With PBEsol+D3(BJ), we obtain for ordered GeTe0.75S0.25Se in P1, No. 1 (remark: doubtful: it includes the strain energy of another functional's geometry) an energy of mixing from GeSSe and GeTeSe in the P21/c structure of 4.927 meV/atom.